Computed values

interstitial oxygen in amorphous Ga2O3, at a site where it rests at charge 0 as a peroxide ion, with O bonded to Ga at 1.86 Å, Ga at 2.16 Å, and O bonded to Ga at 1.90 Å, Ga at 2.16 Å by DD-PBE0 (remark: a learned potential made the glass; not checked against measurements, and a related check on crystals missed; one site in one model) -> transition level below conduction band (0/-2) 1.80 eV, transition level above valence band (0/-2) 3.17 eV
bare β-Si3N4(10-10), surface Si atom (bonded to 3 N, and to Cl of the adsorbate; 0.4 Å above the adsorbate-free surface's top heavy atom) beside reacted AlMe2Cl (split into CH3Al (on N), CH3 (on Si) and Cl (on Si)), coverage 0.76 per nm² by r2SCAN ΔSCF on r2SCAN+rVV10 geometries (remark: its lab check passed, but had no case like this; other products may be lower) -> core-level Si 2p3/2 binding energy (from the vacuum level of the adsorbate-free surface, calibrated to one measured line) 108.35 eV, core-level Si 2p3/2 binding-energy shift (relative to the substrate's own line) 0.96 eV, initial-state part of the Si 2p3/2 shift (relative to the substrate's own line) 0.86 eV, final-state (screening) part of the Si 2p3/2 shift (relative to the substrate's own line) 0.10 eV
alpha-MoTe2, N-for-Te substitution (N_{Te}) by r2SCAN+rVV10 -> unpaired electrons (charge 0) 1, unpaired electrons (charge -1) 0.0, local moment on the N atom (charge 0, in its PAW sphere) 0.10 μB
Mo(110), with half a layer of O in threefold hollows (2×1), I atom (bonded to Hf, and to 2 Mo of the surface) of intact adsorbed HfI4, coverage 0.89 per nm² by RPBE ΔSCF on r2SCAN+rVV10 geometries (remark: not checked against measurements) -> core-level I 3d5/2 binding-energy shift (relative to I bonded to Hf in gaseous HfI4, after adding the adsorbate-free surface's work function) -1.71 eV
fcc Rh, Mn-vacancy complex (Mn_{Rh}–V_{Rh}), in the lowest form on its migration path by r2SCAN (remark: a rival form or path lies close; the same calculation in PBEsol missed its lab check) -> lowest principal value of the elastic dipole (positive if it expands the crystal) -8.3 eV, middle principal value of the elastic dipole (positive if it expands the crystal) -8.3 eV, highest principal value of the elastic dipole (positive if it expands the crystal) -7.8 eV
Si2ON2 (Cmc21), Fe on Si's site by DD-RSH-CAM -> distance from the Fe atom to its nearest neighbour, O (charge -1) 1.81 Å, displacement of the Fe atom from the lattice site (charge -1) 0.11 Å, distance from the Fe atom to its nearest neighbour, O (charge -2) 1.87 Å, displacement of the Fe atom from the lattice site (charge -2) 0.18 Å, distance from the Fe atom to its nearest neighbour, N (charge -4) 2.04 Å, displacement of the Fe atom from the lattice site (charge -4) 0.53 Å
β-ZrF4(100) surface, reaction Zr* + 4 F* + NH3(g) → Zr vacancy + ZrF3(NH2)(g) + HF(g) at a top Zr atom (originally bonded to 6 F), 1.54 nm² cell by ωB97M-V//r2SCAN+rVV10 (remark: r2SCAN+rVV10 missed its lab check on which materials etch) -> overall reaction energy per atom removed 4.71 eV
one adsorbed O atom on an Ir(111) substrate by transition-state theory on RPBE with r2SCAN+rVV10's prefactor (remark: the same calculation in r2SCAN+rVV10 missed its lab check on barriers) -> rate per path of hopping in the easiest direction (25 °C) 150000 s⁻¹, rate per path of hopping in the easiest direction (100 °C) 5.7e+06 s⁻¹, rate per path of hopping in the easiest direction (250 °C) 3.5e+08 s⁻¹, rate per path of hopping in the easiest direction (400 °C) 3.4e+09 s⁻¹
Ta2N (P-31m), O trapped at a vacancy of Ta, O next to 5 Ta and 2 N, including the vacancy's formation, O taken from H2O with release of H2, removed Ta referred to the pure element by r2SCAN (remark: not checked against measurements) -> solution energy (without zero-point energy) 1.63 eV, solution energy (with zero-point energy) 1.42 eV
atomic Cl adlayer on Si-terminated hexagonal MoSi2(10-11), 1.07 nm² cell by rev-vdW-DF2 (remark: not checked against measurements; the surface itself rearranges; may be far too high, as forms that rebuild the surface were set aside) -> mean formation energy per adsorbate (11.2 per nm², against Cl2(g)) -1.64 eV, mean formation energy per adsorbate (12.2 per nm², against Cl2(g)) -1.57 eV, mean formation energy per adsorbate (14.1 per nm², against Cl2(g)) -1.35 eV
clean Ru(0001) surface, reaction ethanedithiol → C2H5S2* + H* (by C-H scission; ethanedithiol = 1,2-ethanedithiol), 1.01 nm² cell by r2SCAN+rVV10 -> C-H distance at the transition state (a bond that the reaction breaks) 1.43 Å, lower bound on the transition state's imaginary frequency 915 cm-1
reaction Mo((CH3)3CN)2N* → Mo((CH3)3CN)N* + (CH3)3CN* on Mo/N-terminated β-Mo2N(001) by r2SCAN+rVV10//rev-vdW-DF2 (remark: the same calculation in rev-vdW-DF2 missed its lab check; the program warned about an electronic state; the saddle has no imaginary mode on a rigid slab) -> activation barrier from the adsorbed reactant 1.00 eV